Computed values

We ran DD-PBE0 on HSE06 geometries on a substitutional Cl impurity at the C site adjacent to N in an interstitial position in 4H-SiC (space group P63mc) (4H phase, S = 1/2 center at the C h site, net charge -1 e, local symmetry close to Cs) and found that its N↑ − N↓ summed over all C atoms is 0.37 electrons, its N↑ − N↓ summed over all Cl atoms is 0.01 electrons, its N↑ − N↓ summed over all N atoms is 0.01 electrons and its N↑ − N↓ summed over all Si atoms is 0.61 electrons.
We ran HSE06 on a substitutional C impurity at the O site adjacent to a substitutional Zr impurity at the Hf site in monoclinic HfO2 (q = +3, S = 1/2, 3-fold coordinated O site with a mean Hf–O distance of 2.08 Å, approximate C1 symmetry) and found that its N↑ − N↓ summed over all C atoms is 0.55 electrons, its N↑ − N↓ summed over all Hf atoms is 0.16 electrons, its N↑ − N↓ summed over all O atoms is 0.29 electrons and its N↑ − N↓ summed over all Zr atoms is 0.01 electrons.